Computed values

In4PO4I (space group C2/m), +3% uniaxial strain parallel to [100] | PBEsol | volume 19.1 Å³/atom
Mg3CdO4 (space group Pm-3m) | HSE06 | calculated smallest direct gap 4.737 eV
LuIn2AlO6 (space group R3) | PBEsol | shear modulus (Hill average) 74.95 GPa | Young's modulus (Hill average) 196.1 GPa | elastic constant C11 313.3 GPa | elastic constant C12 155.8 GPa | elastic constant C13 106.2 GPa | elastic constant C33 216.3 GPa
Zn5S4Se (space group R3m), at 12 gigapascals | PBE+D4 | mean electron mass 0.19 m_e
Ni4SiGe3 (space group Pm), +2.4% shear strain between [001] and [010] | PBEsol | density of states within about 0.2 eV of the Fermi level 0.277 states/eV per atom | energy relative to the unstrained cell 2.073 meV/atom | shear stress 2.170 GPa
MnFeCo3Pd3 (space group R-3m) | PET-OMat-S (machine-learned potential) | bulk modulus 160 GPa
InGaS2 (space group P-6m2) | GW (G₀W₀@PBE) | calculated band gap 1.78 eV
Hg2MgSTe2 (space group Imm2), +2% uniaxial strain parallel to [100] | PBEsol | volume 30.6 Å³/atom